Calculated properties

When Na4OBr2 (I4/mmm) is calculated with HSE06, the computed Eg is 3.5 eV. When K4CrAgAs3 (P21/m) is calculated with r²SCAN+rVV10, the computed Eg is 1.2 eV. When CaCN2 (Cmc21) is calculated with HSE06, the computed Eg is 2.8 eV. We ran HSEsol on BaGeTeO6 (P312) and found that its computed Eg is 5.2 eV.